Calculated properties

Calculations on the dissociative (e,2e) reaction of gas-phase GaOCl leading to neutral GaO and the Cl⁺ ion with B2GP-PLYP-D3(BJ)//ωB97X-D3(BJ) (remark: not checked against measurements) yield a thermochemical threshold energy at 0 K of 16.78 eV.

Calculations on the dissociative (e,2e) reaction of gas-phase POCl3 leading to neutral PCl3 and the O⁺ ion with CCSD(T)//ωB97X-D3(BJ) (remark: not checked against measurements) yield a thermochemical threshold energy at 0 K of 18.75 eV.

With r²SCAN-D4//ωB97X-D3(BJ), we obtain for the gas-phase dissociative electron attachment e⁻ + TeEtF → TeEt + F⁻ (remark: not checked against measurements) a thermochemical threshold energy at 0 K of 0.27 eV.

Calculations on the gas-phase dissociative ionization e⁻ + InH2(OEt) → InH2 + OEt⁺ (rearranged) + 2 e⁻ with PBE0-D3(BJ)//ωB97X-D3(BJ) (remark: not checked against measurements) yield a thermochemical threshold energy at 0 K of 9.51 eV.

Calculations on the gas-phase dissociative electron attachment e⁻ + RhMe2 → RhMe + CH3⁻ with B2GP-PLYP-D3(BJ)//ωB97X-D3(BJ) (remark: not checked against measurements; a ground state's spin is unsure) yield a thermochemical threshold energy at 0 K of 2.43 eV.

With ωB97M-V//ωB97X-D3(BJ), we obtain for the gas-phase dissociative ionization e⁻ + Ta(NEt)H3 → Ta(NEt)H2⁺ + H + 2 e⁻ (remark: not checked against measurements) a thermochemical threshold energy at 0 K of 10.48 eV.

Calculations on the gas-phase ion-pair formation e⁻ + SiH3(OMe) → SiH2(OMe)⁺ + H⁻ + e⁻ with B2GP-PLYP-D3(BJ)//ωB97X-D3(BJ) (remark: not checked against measurements) yield a thermochemical threshold energy at 0 K of 10.26 eV.

With B2GP-PLYP-D3(BJ)//ωB97X-D3(BJ), we obtain for the gas-phase dissociative electron attachment e⁻ + Ir(MeCp)(C4H6) → Ir(MeCp)⁻ + 1,3-C4H6 (ligand: butadiene) (remark: not checked against measurements) a thermochemical threshold energy at 0 K of 3.96 eV.

Calculations on the gas-phase dissociative electron attachment e⁻ + ZnCl(OMe) → ZnCl + OCH3⁻ with r²SCAN-D4//ωB97X-D3(BJ) (remark: not checked against measurements) yield a thermochemical threshold energy at 0 K of 1.88 eV.

Calculations on the gas-phase dissociative ionization e⁻ + Se(OMe)2 → Se(OMe) + OCH3⁺ (rearranged) + 2 e⁻ with B2GP-PLYP-D3(BJ)//ωB97X-D3(BJ) (remark: not checked against measurements) yield a thermochemical threshold energy at 0 K of 9.58 eV.

With ωB97M-V//ωB97X-D3(BJ), we obtain for the gas-phase dissociative ionization e⁻ + SnMe2Cl2 → SnMe2Cl + Cl⁺ + 2 e⁻ (remark: not checked against measurements) a thermochemical threshold energy at 0 K of 17.04 eV.

With r²SCAN-D4//ωB97X-D3(BJ), we obtain for the gas-phase dipolar dissociation e⁻ + Ge(SiH3)3 → Ge(SiH3)2⁻ + SiH3⁺ + e⁻ (remark: not checked against measurements) a thermochemical threshold energy at 0 K of 8.59 eV.

Calculations on the reaction La(SH)2(g) + e⁻ → La(SH)⁻(g) + SH(g) with r²SCAN-D4//ωB97X-D3(BJ) (remark: not checked against measurements) yield a thermochemical threshold energy at 0 K of 2.93 eV.

With r²SCAN-D4//ωB97X-D3(BJ), we obtain for the gas-phase ion-pair formation e⁻ + SeHCl → SeCl⁺ + H⁻ + e⁻ (remark: not checked against measurements) a thermochemical threshold energy at 0 K of 11.50 eV.

With CCSD(T)//ωB97X-D3(BJ), we obtain for the electron-induced dipolar dissociation of gaseous C2F6 into F⁻ and C2F5⁺ (parent molecule: hexafluoroethane) (remark: not checked against measurements) a thermochemical threshold energy at 0 K of 11.29 eV.

Calculations on the gas-phase dissociative ionization e⁻ + HfCl2(NEtMe) → HfCl(NEtMe) + Cl⁺ + 2 e⁻ with ωB97M-V//ωB97X-D3(BJ) (remark: not checked against measurements; the spin-orbit correction may lower a closed shell slightly too much) yield a thermochemical threshold energy at 0 K of 18.12 eV.